Formula; Space group; Theory; Energy of mixing ΔE_mix (reference states: In2AsSb and In2PSb, both in space group P3m1) [meV/atom]
In8As3PSb4; #156; DFT-PBEsol; -0.085